First-principles data

GFN1-xTB (tight binding) predicts that In4AsN3 in P-43m has a volume per atom of 19.4 A^3/atom.
AM05 gives rocksalt YS an electronic DOS in a window of about ±0.2 eV centered on the Fermi energy of 0.443 states/eV per atom, an average Fermi velocity of 8.923 10⁵ m/s, a ħω_p (directional average) of 6.943 eV and a direction-averaged ρλ of 9.797 10⁻¹⁶ Ω m².
PW91 gives KMgBi in P4/nmm a bulk modulus of 21 GPa.
MACE-MPA-0 (machine-learned potential) gives NiCu5Al2 in R-3m (-3% biaxial strain in the (11-20) plane, other dimensions held) a strain energy of 25.81 meV per atom and a mean in-plane stress σ∥ (positive = tensile) of -12.28 GPa.
WC gives Sn2GeC in P3m1 an average Fermi velocity of 4.180 10⁵ m/s.
SCAN predicts that Mn2FeCo in P4/mmm (ε_[001] = -1%, uniaxial) has a magnetic moment per atom of 1.79 μB per atom.
r2SCAN+rVV10 gives monoclinic HfO2 in P21/c a direction-averaged hole mass mh (harmonic mean) of 2.509 m_e.
PBE predicts that MgHfO3 in Cmce (remark: doubtful: it includes the strain energy of another functional's geometry) has a ΔHf of -3.11 eV/atom.
LDA predicts that Ag3In3SnSb in Pm (+2.4% biaxial strain parallel to (010)) has a mean in-plane stress σ∥ (positive = tensile) of 1.127 GPa.
PBEsol gives Li2VNbO6 in Amm2 (remark: doubtful) a direction-averaged hole mass mh (harmonic mean) of 3.022 m_e.
r2SCAN gives GaAlAs2 in P3m1 (+2.4% biaxial strain parallel to (0001)) a strain energy of 13.58 meV per atom and a mean in-plane stress σ∥ (positive = tensile) of 3.872 GPa.
SevenNet-0 (machine-learned potential) predicts that Ni3Fe in R-3m (+2% biaxial strain parallel to (0001)) has a strain energy of 5.654 meV per atom and a mean in-plane stress σ∥ (positive = tensile) of 4.121 GPa.